monoclinic As2Zn by DFT-r2SCAN => nearest neighbours (Zn–As) 2.41 Å, nearest neighbours (As–As) 2.42 Å
orthorhombic CoHfP (Pnma), (100)-oriented surface, terminated by P over Co by DFT-r2SCAN => outer atoms move out from slab middle (P) -0.14 Å
ThCr2Si2-type BaRu2As2 (I4/mmm), (103) surface, ending in Ru over As by DFT-r2SCAN => work function 3.71 eV
ε-FeSi (P213), (111) surface, ending in half a plane of Fe over Si by DFT-r2SCAN => work function 4.50 eV
rhombohedral Ca3O6W (R-3), (01-12)-oriented surface, terminated by CaO2 over Ca by DFT-r2SCAN => surface energy 1.09 J/m2
rhombohedral Ba2IrRh (R3m) by r2SCAN+rVV10 => volume 35.4 Å³/atom
orthorhombic BaGa2O4 (Cmc21), (130)-oriented surface, terminated by O (out of GaO) over Ga (out of GaO) and Ba by DFT-r2SCAN => filled surface states above valence top 0.31 eV, empty surface states below conduction bottom 0.14 eV, tensile surface stress averaged over directions 0.1 N/m
famatinite-type Cu3SbSe4, isolated Al solute atom by DFT-r2SCAN (remark: it replaces Sb) => heat of solution at saturation -0.15 eV, change of volume -16.2 Å³ per solute atom
cotunnite (PbCl2) (Pnma), (001) surface, ending in Cl over Pb by r2SCAN+rVV10 => empty surface states below conduction bottom 0.25 eV, tensile surface stress averaged over directions 0.0 N/m
tetragonal Li8N2Te (I41md), Te-on-N antisite defect by DD-RSH-CAM (remark: further charges may be stable) => transition level above valence band (+1/0) 3.95 eV, transition level below conduction band (+1/0) 0.03 eV
orthorhombic Ga2La5Ni (Pbam), (010)-oriented surface, terminated by a half layer of LaNi over La by DFT-r2SCAN => surface energy 0.89 J/m2
Mg2NiRh5B2 (P4/mbm), dilute Cr solute by DFT-r2SCAN (remark: it replaces Ni; with a chemical potential of -0.33 eV for the replaced atom) => heat of solution from its element -0.44 eV
orthorhombic HgINO3 (Pnma), (001)-oriented surface, terminated by I over 2 O by r2SCAN+rVV10 => outer atoms move out from slab middle (I) 0.04 Å
BN (F-43m), K migration by the interstitial mechanism, zinc-blende, charge +1 by DFT-r2SCAN => migration barrier (in all three dimensions) 1.49 eV
hexagonal HMgN (P6/m), hole self-trapping by DFT-r2SCAN => trapping energy 0.41 eV, level above valence band 1.30 eV, distortion energy 0.89 eV, hopping barrier 0.08 eV
monoclinic PtS6Ta2 (C2/m) by r2SCAN+rVV10 => layer thickness between outermost nuclei 3.63 Å, layer spacing in the crystal 5.87 Å, shortest contact between layers 3.40 Å